DFT results

Calculations on lithium strontium molybdenum nitride (LiSrMoN3) in Pna2_1 with DFT (r2SCAN) yield a volume of 15.9 Å^3/atom. With DFT (r2SCAN), we obtain for iridium boride (IrB) in P6_3/mmc a magnetization M of 0.00 μB/atom.